Calculated properties

At the PET-OMat-S (machine-learned potential) level, Ti₇Mo (space group P4/mmm, #123) (remark: without LO-TO splitting) shows an ω_max(Γ) of 233 cm^-1.